tetragonal HfSiO4 [I41/amd], copper-for-hafnium substitution (Cu_Hf), charge -2, spin 1/2, about C2v symmetry, nucleus: Si with 4 O at 1.61 to 1.64 Å, 3.58 Å from the atom with the most spin, mean of 2 alike
functional: r2SCAN on HSE06 geometries
net unpaired spin inside the atomic Voronoi polyhedron: 0.002 electrons

initially bare Si0.5Ge0.5(100)-p(2×2) with buckled dimers after adsorption of 0.8 O per nm², 1.23 nm² cell
functional: r2SCAN+rVV10
remark: a rebuilt layer, which a real surface needn't reach; one random arrangement of the alloy
⟨q_Bader⟩ before modification, surface Si sites taking up 1 added O: 0.04 e
Q_Bader (mean, after modification) of surface Si bonded to 1 added O: 0.91 e
avg. length of intact Si–Ge/Si–Si back bonds, before modification, surface Si binding 1 added O: 2.421 Å
post-modification mean length of intact back-bonds to Ge and Si at surface Si sites with 1 added O: 2.387 Å

w-AlN, antimony-for-aluminum substitution (Sb_Al), charge -2
functional: r2SCAN + T-matrix
remark: not checked against measurements; the defect's scattering is probably a little low; a charged defect's resonance can depend on the cell's size
lowest frequency of resonant phonon scattering, identified from phase shifts, sharp or broad: 2.4 THz

beta-Si3N4, silicon-aluminum pair (Si_N–Al_Si), charge +1, spin 1/2, on the N site with 3 Si at a mean 1.73 Å, about C1 symmetry, nucleus: Si with 3 N at 1.71 to 1.73 Å and 1 Si at 2.21 Å, 2.21 Å from the atom with the most spin
functional: DD-PBE0 on HSE06 geometries
remark: this charge is never the stable one; the isotropic part lacks core polarization
Si-29 contact hyperfine constant: -23.7 MHz
²⁹Si anisotropic HFCC A_aniso (A∥ = A_iso + 2A_aniso): -4.57 MHz

bulk SnF4 crystal [I4/mmm], etch reaction SnF4(s) + PEt3(g) → SnF4(PEt3)(g)
functional: ωB97M-V//r2SCAN+rVV10
remark: only r2SCAN+rVV10 has a lab check's verdict
ΔE_overall per atom removed: 0.42 eV

Al(CH3)2Cl + CH3CH(CH3)OH → Al(CH3CH(CH3)O)(CH3)Cl + CH4 (protonolysis, gas phase)
functional: ωB97M-V//ωB97X-D3(BJ)
remark: this method missed its lab check on activation energies
enthalpy of the singlet transition state relative to the separated reactants at 298 K: -26.6 kJ/mol

wurtzite GaN [P63mc], interstitial rhodium atom (Rh_i), charge +2, spin 1/2, about Cs symmetry, nucleus: N with 4 Ga at 1.94 to 2.06 Å and 1 Rh at 2.28 Å, 2.28 Å from the atom with the most spin
functional: r2SCAN on HSE06 geometries
quadrupolar coupling constant C_Q for nitrogen-14: 0.74 MHz
net unpaired spin inside the atomic Voronoi polyhedron: 0.108 electrons

HfO2 [Pca21], C on O's site next to N on O's site, charge 0, spin 1/2, on the O site with 4 Hf at a mean 2.18 Å and the O site with 4 Hf at a mean 2.18 Å, about C1 symmetry, nucleus: O with 3 Hf at 2.04 to 2.15 Å, 2.73 Å from the atom with the most spin
functional: DD-PBE0 on HSE06 geometries
remark: the electron may be partly the host's own
isotropic ¹⁷O HFCC: -8.02 MHz
axial component of the ¹⁷O hyperfine tensor, (A∥ − A_iso)/2: -4.46 MHz
¹⁷O C_Q: 1.71 MHz
net unpaired spin inside the atomic Voronoi polyhedron: 0.031 electrons

gaseous SiF2ClBr, name: bromochlorodifluorosilane
functional: G0W0@ωB97X-D3(BJ)//ωB97X-D3(BJ)
remark: not checked against measurements
binding energy of occupied level 10, counted from the highest, with levels of like energy grouped: 20.1 eV
binding energy of occupied level 11, counted from the highest, with levels of like energy grouped: 25.2 eV
binding energy of occupied level 12, counted from the highest, with levels of like energy grouped: 26.5 eV
binding energy of occupied level 13, counted from the highest, with levels of like energy grouped: 38.4 eV

InGaZnO4 [P2/m], W on In's site next to interstitial F, Ga and Zn ordered in rows, charge +1, spin 1/2, on the In site with 6 O at a mean 2.19 Å, about Cs symmetry, nucleus: Ga with 5 O at 1.86 to 2.09 Å, 3.64 Å from the atom with the most spin
functional: HSE06
remark: sensitive to the k-mesh; the isotropic part lacks core polarization
principal value of A(⁶⁹Ga) closest to zero: 10.4 MHz
intermediate-magnitude principal value of the ⁶⁹Ga hyperfine tensor: 10.7 MHz
⁶⁹Ga A-tensor eigenvalue of largest magnitude: 12.2 MHz

cubic Ir [Fm-3m], Ga randomly substituted for Ir, 2.9 per 100 lattice sites
functional: PBEsol
density of states at the Fermi level: 0.88 states/(eV atom)

COOH on Rh(111) at an initial Cp coverage of 1.3 nm⁻², 1.57 nm² cell
functional: rev-vdW-DF2
nearest surface Rh distance from adsorbate O: 2.20 Å
nearest surface Rh distance from adsorbate C: 1.96 Å
longest O-C bond length in the adsorbate: 1.34 Å
r(O–H) within the adsorbate: 0.98 Å

HCl* dissociation step to Cl* + H* on IrAl(110), Al/Ir termination, 7.8 Cl per nm² precoverage, 1.02 nm² cell
functional: RPBE//rev-vdW-DF2
remark: the barrier may be too high, as the path starts above the reactants' lowest state; the layer rearranges into a higher form than its reference, and a lower one may exist
activation energy (E_a) relative to the adsorbed reactant state: 1.35 eV
TS energy vs. gas-phase reactant: 1.40 eV

the third intermediate in the aqueous cleavage of the Si-O bond of Si(NH2)(OH)2-OSiH3 (a cluster model of silicon oxynitride) by OH⁻ with N(CH3)4⁺, 3 further explicit waters, etchant at 1 mol/L, its parts already together, associative path; at this point: adduct
functional: B3LYP-D4/C-PCM
Si–O distance to the leaving group: 1.765 Å

tetragonal Nb4N3 [I4/mmm], potassium diffusion via vacancies, on Nb's site, paired with a vacancy of Nb
functional: RPBE on r2SCAN geometries
remark: not checked against measurements; activation energies built on it missed their lab check
migration barrier within the (001) plane: 3.52 eV
upper bound on the 3D migration barrier: 4.49 eV
energy of the highest solute–vacancy exchange transition state above the lowest-energy solute–vacancy pair: 2.56 eV

clean W(110), C atom (in C5H13O2Si; bonded to 2 H and 2 C) of reacted Si(nPr)(OMe)3 (split into C5H13O2Si (on W) and CH3O (on W)), coverage 0.67 per nm²
functional: r2SCAN ΔSCF on r2SCAN+rVV10 geometries
remark: not checked against measurements; other products may be lower
initial-state part of the C 1s shift (relative to C bonded to 2 H and 2 C in gaseous Si(nPr)(OMe)3, after adding the adsorbate-free surface's work function): 0.89 eV